PBEsol gives tetragonal Mg2AgInSe4 (I-42m, #121) (+1.5% biaxial (100) strain at constant perpendicular cell length) a computed bandgap energy of 0.98 eV. PET-OMat-S (machine-learned potential) gives TbY2Si6 (R-3m) (remark: not the ground state) an atomic volume of 19.2 Å³ per atom.